Formula  Symmetry  Functional  Remark  Result
Tl2HfO3  #216  r²SCAN  with most of the surface rearranged  dominant facet family's share of the equilibrium crystal shape (ECS) area 100 %; flatness of the equilibrium crystal habit 1; elongation ratio of the Wulff shape 1; Wadell sphericity of the Wulff polyhedron 0.90
Gd3Si6N11  #100  HSE  -  computed bandgap energy 4.14 eV
Na3Cd2SbO6  #12  HSE  -  computed bandgap energy 3.15 eV
MnGaN2(213) surface  #122  r²SCAN  -  surface energy 1.56 J/m²